First-principles data

Calculations on Al1 As8 Ga3 In4 in P-4m2, #115 with TASK yield a harmonic average of the effective mass of holes over crystal directions of 0.144 m_e and a median ħω of optical transitions of 4.870 eV.
With MS1, we obtain for AgC4N3 (silver(I) tricyanomethanide) in Ima2, #46 (at 6 GPa) (remark: doubtful) a harmonic average of the effective mass of holes over crystal directions of 1.652 m_e.
With PBEsol, we obtain for CaSeO3 (calcium selenite) in P21/c, #14 (+1.5% biaxial strain parallel to (010), zero out-of-plane strain) (remark: doubtful) a harmonic average of the effective mass of holes over crystal directions of 3.472 m_e.
Calculations on Tl3SeO4F in I4/mcm with r2SCAN yield a harmonic average of the effective mass of holes over crystal directions of 0.874 m_e.
With HSE06, we obtain for BaBe2ZnB2O6F2 in P-3 (remark: doubtful) a harmonic average of the effective mass of holes over crystal directions of 1.951 m_e.
Calculations on Cr1 Cs2 I6 Na1 in P-3m1, #164 with r2SCAN yield a harmonic average of the effective mass of holes over crystal directions of 1.117 m_e and a highest spin magnetic moment among all atomic sites of 3.220 μ_B.
Calculations on CuGa4AlTe8 in P-42m with WC (remark: doubtful: the gap is so narrow that the bands may be inverted) yield a harmonic average of the effective mass of holes over crystal directions of 0.743 m_e.
With r2SCAN, we obtain for Ba3 C3 N3 Rh1 in P63/m, #176 (at 6 GPa) a harmonic average of the effective mass of holes over crystal directions of 1.105 m_e.